First-principles data

| compound | symmetry | functional | shear modulus μ [GPa] | tensile modulus [GPa] |
|---|---|---|---|---|
| MnAl3 | I4/mmm | DFT-r2SCAN | 73 | 168 |
| LiPd6Pb | Fm-3m, no. 225 | DFT-r2SCAN | 31 | 87 |
| RuPS | P21/c | DFT-r2SCAN | 129 | 315 |
| Zn2Ni3SbO8 | R-3m, no. 166 | DFT-r2SCAN | 69 | 184 |